## reaction Ru(PhEt)(chd)* → Ru(PhEt)* + chd* on Ru(10-15) precovered with 5.9 NH per nm², 1.69 nm² cell, PhEt: ethylbenzene, chd: 1,3-cyclohexadiene
harmonic transition-state theory on rev-vdW-DF2 results
remark: this method missed its lab check on clean surfaces' barriers; the layer rearranges into a higher form than its reference, and a lower one may exist; the search may have missed a lower arrangement of the layer; no saddle, as the path falls straight to the products; may be too fast, as any rise to the separated fragments isn't counted
log10(reaction probability per collision from the gas) at 300 °C, site blocking by the layer ignored: 0.0

## reaction Ni(CH2CHCH2)(Cp)* → Ni(cyclo[CCHCHCHCH])(CH2CHCH2)* + H* on Ni-terminated δ-Ni2Si(100) (axes b < a < c) precovered with 5.7 CH3 per nm², supercell area of 1.05 nm²
harmonic transition-state theory on rev-vdW-DF2 results
remark: this method missed its lab check on clean surfaces' barriers; the layer rearranges into a higher form than its reference, and a lower one may exist; the barrier may be too low, as DFT didn't follow the whole path; any barrier to entering the layer is left out; may be too fast, as any rise to the separated fragments isn't counted
log10(reaction probability per collision from the gas) at 300 °C, site blocking by the layer ignored: -3.9

## *CH$_{3}$CH$_{2}$OH → *CH$_{3}$CHOH + *H on Mo(110) predosed with oxygen to 10.7 atoms nm⁻², supercell area of 1.12 nm²
harmonic transition-state theory on r²SCAN+rVV10//rev-vdW-DF2 results
remark: the same calculation in rev-vdW-DF2 missed its lab check on clean surfaces' barriers; the layer has a lower arrangement that the search missed; any barrier to entering the layer is left out
log10(reaction probability per collision from the gas) at 300 °C, site blocking by the layer ignored: -3.5

## SiH$_{3}$N(CH$_{3}$)$_{2}$* → N(CH$_{3}$)$_{2}$* + SiH$_{3}$* step on a mixed Ni/Si-terminated NiSi(111) slab carrying 8.6 co-adsorbed CO per nm², supercell area of 1.16 nm²
harmonic transition-state theory on RPBE//rev-vdW-DF2 results
remark: the surface itself rearranges; the layer rearranges into a higher form than its reference, and a lower one may exist; only an estimate, as no saddle converged; may be too fast, as any rise to the separated fragments isn't counted
log10(reaction probability per collision from the gas) at 300 °C, site blocking by the layer ignored: -43.1

## reaction Ti(N(CH3)2)3(Cp)* → Ti(CH3NCH2)(N(CH3)2)2(Cp)* + H* on Si-terminated C54-TiSi2(111) precovered with 13.2 H per nm², supercell area of 1.82 nm²
harmonic transition-state theory on rev-vdW-DF2 results
remark: this method missed its lab check on clean surfaces' barriers; the layer has a lower arrangement that the search missed; the surface itself rearranges; counts from the reactant's rearranged layer; the top may be too high, as its layer is in a higher form than the reactant's; the search may have missed a lower arrangement of the layer; may include a further rebuilding of the surface; no saddle, and the path may rise further; may be too fast, as any rise to the separated fragments isn't counted
log10(reaction probability per collision from the gas) at 300 °C, site blocking by the layer ignored: -9.8

## reaction Ir(acac)(CO)2* → Ir(CO)2* + acac* on Ir(211) precovered with 1.6 acac per nm², 1.82 nm² cell, acac: acetylacetonate
harmonic transition-state theory on optB88-vdW//rev-vdW-DF2 results
remark: the same calculation in rev-vdW-DF2 missed its lab check on clean surfaces' barriers; the layer has a lower arrangement that the search missed; the barrier may be too high, as the path starts above the reactants' lowest state; the layer rearranges into a higher form than its reference, and a lower one may exist; the search may have missed a lower arrangement of the layer; may be too fast, as any rise to the separated fragments isn't counted
log10(reaction probability per collision from the gas) at 300 °C, site blocking by the layer ignored: 0.0

## the reaction CoH(PF3)4* → Co(PF3)4* + H* on Co/Si-terminated CoSi(100) precovered with 20.5 Co per nm², 1.56 nm² cell
harmonic transition-state theory on rev-vdW-DF2 results
remark: this method missed its lab check on clean surfaces' barriers; may be too fast, as any rise to the separated fragments isn't counted
common logarithm of the reaction probability per molecule striking the surface from the gas at 300 °C: -0.7

## the reaction CH3CH2OH* → CH2CH2OH* + H* on Rh(111) precovered with 1.9 (Cp) per nm², 1.57 nm² cell
harmonic transition-state theory on rev-vdW-DF2 results
remark: this method missed its lab check on clean surfaces' barriers; any barrier to entering the layer is left out
log10(reaction probability per collision from the gas) at 300 °C, site blocking by the layer ignored: -4.2

## reaction Ni(CH2CHCH2)(Cp)* → Ni(cyclo[CCHCHCHCH])(CH2CHCH2)* + H* on Al/Ni-terminated NiAl(110) precovered with 10.7 H per nm², supercell area of 0.94 nm²
harmonic transition-state theory on RPBE//rev-vdW-DF2 results
remark: may be too fast, as any rise to the separated fragments isn't counted
log10(reaction probability per collision from the gas) at 300 °C, site blocking by the layer ignored: -19.3

## the reaction AlI3* → AlI2* + I* on Al-terminated θ-CuAl2(001) precovered with 8.2 Cl per nm², 1.46 nm² cell
harmonic transition-state theory on RPBE//rev-vdW-DF2 results
remark: the surface itself rearranges; the layer rearranges into a higher form than its reference, and a lower one may exist; any barrier to entering the layer is left out; may be too fast, as any rise to the separated fragments isn't counted
log10(reaction probability per collision from the gas) at 300 °C, site blocking by the layer ignored: -17.3

## reaction Co(Me-amd)2* → Co(Me-amd)* + Me-amd* on Si-terminated CoSi2(111) precovered with 2.0 Me-amd per nm², 1.49 nm² cell, Me-amd: N,N'-dimethylacetamidinate
harmonic transition-state theory on RPBE//rev-vdW-DF2 results
remark: the layer rearranges into a higher form than its reference, and a lower one may exist; no saddle was found on the path; may be too fast, as any rise to the separated fragments isn't counted
log10(reaction probability per collision from the gas) at 300 °C, site blocking by the layer ignored: -23.3

## decomposition of SiH$_{3}$N(CH$_{3}$)$_{2}$* to SiH$_{2}$N(CH$_{3}$)$_{2}$* + H* over silicon-terminated TaSi$_{2}$(10$\bar{1}$2) with preadsorbed fluorine (15.7 atoms/nm²), supercell area of 1.53 nm²
harmonic transition-state theory on optB88-vdW//rev-vdW-DF2 results
remark: the same calculation in rev-vdW-DF2 missed its lab check on clean surfaces' barriers; the layer has a lower arrangement that the search missed; the barrier may be too high, as the path starts above the reactants' lowest state; the surface itself rearranges; counts from the reactant's rearranged layer; the top may be too high, as its layer is in a higher form than the reactant's; the search may have missed a lower arrangement of the layer; may include a further rebuilding of the surface; any barrier to entering the layer is left out; may be too fast, as any rise to the separated fragments isn't counted
log10(reaction probability per collision from the gas) at 300 °C, site blocking by the layer ignored: -5.3

## reaction HBr* → Br* + H* on Al-terminated Al$_{3}$Ti(110) precovered with 8.6 Br per nm², supercell area of 1.4 nm²
harmonic transition-state theory on rev-vdW-DF2 results
remark: this method missed its lab check on clean surfaces' barriers; the layer has a lower arrangement that the search missed; the surface itself rearranges; counts from the reactant's rearranged layer; may include a further rebuilding of the surface
log10(reaction probability per collision from the gas) at 300 °C, site blocking by the layer ignored: -9.0

## AlH(CH$_{3}$)$_{2}$* → Al(CH$_{3}$)$_{2}$* + H* on Al/Co-terminated CoAl(110) with 6.6 preadsorbed CH$_{3}$ per nm², supercell area of 0.91 nm²
harmonic transition-state theory on RPBE//rev-vdW-DF2 results
log10(reaction probability per collision from the gas) at 300 °C, site blocking by the layer ignored: -2.6